{"compound": "orthorhombic NiMnGe", "system": "+2.4% uniaxial strain along [010]", "method": "GGA-PBE", "mean density of states in a window of roughly ±0.4 eV centred on E_F [states/eV per atom]": 0.525, "near-E_F spin polarization [%]": -30.62, "largest local spin magnetic moment μ_spin [μ_B]": 2.993, "ΔE vs. the undeformed cell [meV per atom]": 2.145}
{"compound": "Cu3TaSe4", "space_group": "P-43m", "method": "GGA-PBE", "remark": "without LO-TO splitting", "top zone-centre optical mode [cm^-1]": 266}
{"compound": "B2 PdCu", "system": "+1% biaxial strain in the (001) plane", "method": "MEAM (force field)", "ΔE vs. the undeformed cell [meV per atom]": 0.346, "mean in-plane stress (negative in compression) [GPa]": 0.468}
{"compound": "LaZn", "space_group": "Pm-3m", "method": "r²SCAN", "remark": "without LO-TO splitting", "top zone-centre optical mode [cm^-1]": 117}